Computed values

## Mg14ZnFeO16 (Pmmm)
r2SCAN results
average spin moment per Fe atom including induced moments: 3.94 μ_B

## FeIr3Al2 (P4/mmm)
r2SCAN results
Fe 3d PDOS at EF (states/eV/Fe atom): 0.56
Ir 5d PDOS at EF (states/eV/Ir atom): 0.19
Al 3p PDOS at EF (states/eV/Al atom): 0.048

## Y2HfS5 (#62)
HSE06 results
theoretical Eg^dir: 2.05 eV
theoretical band gap with SOC: 2.02 eV
theoretical lowest direct bandgap including spin-orbit interaction: 2.02 eV

## Ti2WO6 (C2/m)
r²SCAN+U results
me* along b: 0.97 m0
effective electron mass at 17° to the ab-plane normal: 1.3 m0
electron effective mass at 17° from the a axis: 2.2 m0

## CaZnGa (#187)
r2SCAN results
L*: 83
CIELAB a*: 3
yellowness (b*): 16
C*ab: 16

## C8H16MnN8O6 (#14)
r²SCAN+rVV10 results
local magnetic moment on Mn: 4.24 μ_B

## Ni2Te3 (#166)
r²SCAN+rVV10 results
nearest-neighbour spacing d(Ni–Ni): 2.46 Å
distance between the nearest nickel and tellurium atoms: 2.49 Å

## Ti2Ni5Rh (#55)
r2SCAN results
average QTAIM charge of Ti: 1.48 e
average QTAIM charge of Ni: -0.42 e
average QTAIM charge of Rh: -0.84 e